{"formula": "Ca₃P₃N₇", "sg": "Cc, no. 9", "xc": "DFT (r2SCAN)", "density [g/cm³]": 3.20, "energy above competing phases [meV/atom]": 110, "cohesive energy [eV/atom]": 4.91}
{"formula": "K2Al2As2O7", "sg": "P-3m1", "xc": "r²SCAN+rVV10", "net magnetic moment [μB per atom]": 0.00}
{"formula": "YCr2Ge2", "sg": "I4/mmm", "xc": "DFT (r2SCAN)", "volume [Å³ per atom]": 18.1}
{"formula": "PbB₂O₃F₂", "sg": "P3̄, no. 147", "xc": "r²SCAN+rVV10", "computed band gap [eV]": 5.56}
{"formula": "Mn₁₆O₃₁", "sg": "Fmm2, no. 42", "xc": "a learned potential, Reuss's bound at 300 K, on a structure that the potential relaxed and DFT didn't", "Reuss bulk modulus at 300 K by a learned potential [GPa]": 211.5}
{"formula": "CoAsTe", "sg": "P2₁/c, no. 14", "xc": "DFT (r2SCAN)", "net magnetic moment [μB per atom]": 0.00}
{"formula": "Na2CuGaF7", "sg": "Imma", "xc": "DFT (r2SCAN)", "density [g/cm³]": 3.82, "energy above competing phases [meV/atom]": 14, "cohesive energy [eV/atom]": 4.04}
{"formula": "CoNiPt₆", "sg": "Fm3̄m, no. 225", "xc": "DFT (r2SCAN)", "formation energy [eV per atom]": -0.11}
{"formula": "LaIr₂Si₂", "sg": "I4/mmm, no. 139", "xc": "DFT-PBEsol", "net magnetic moment [μB per atom]": 0.00}
{"formula": "CoVO3", "sg": "R-3", "xc": "r²SCAN+rVV10", "volume [Å³ per atom]": 9.8}
{"formula": "ErPd₂Si", "sg": "Pnma, no. 62", "xc": "DFT-PBE", "shear modulus [GPa]": 51.6, "Young's modulus [GPa]": 137}
{"formula": "NaMoReO₆", "sg": "P4/nmm, no. 129", "xc": "DFT-PBE", "shear modulus [GPa]": 113, "Young's modulus [GPa]": 289}